First-principles data

| formula | case | theory | remark | result |
|---|---|---|---|---|
| vacuum-separated Hf0.5Zr0.5O2 (010) slab containing 2 cation planes and constructed from the non-centrosymmetric orthorhombic structure (space group Pca2_1) | polar c axis, layer-by-layer Hf/Zr ordering, 2 adsorbed H2O per face per 27 Å² surface unit cell | PBEsol on r2SCAN+rVV10 geometries | not checked against measurements | energy above the monoclinic bulk (space group P21/c), with H2O referenced to the free molecule at 0 K -64.8 meV per cation; bulk energy difference ΔE, parent phase minus monoclinic (P21/c) phase 55.2 meV per cation |
| substrate-free ZrO2 film 8 cation layers thick, cut parallel to the (011) plane of the non-polar Pbcn crystal | indices for (a, b, c) = (5.0, 5.6, 5.2) Å, 2 H2O(ads) per 38 Å² on each side | LDA on r2SCAN+rVV10 geometries | not checked against measurements; the Pbcn crystal isn't quite a minimum; it may have no barrier to the lower form; only metastable | energy above the monoclinic bulk (space group P21/c), with H2O referenced to the free molecule at 0 K 257.4 meV per cation |